Task: estimate the transition-state theory on rev-vdW-DF2//r²SCAN+rVV10 result for the reaction AlH3(NMe3) → AlH2(NMe3)* + H* (AlH3(NMe3) = trihydrido(trimethylamine)aluminium) on clean (0001) facet of Ru (supercell area 1.01 nm², p_gas = 10 Pa) (remark: this method missed its lab check on sticking probabilities; assumes that the H is carried off).
Answer: log10(net TOF / s⁻¹) at 150 °C, without competing reactions 4.4, log10(net TOF / s⁻¹) at 250 °C, without competing reactions 4.4, log10(net TOF / s⁻¹) at 350 °C, without competing reactions 4.3 and log10(net TOF / s⁻¹) at 450 °C, without competing reactions 4.3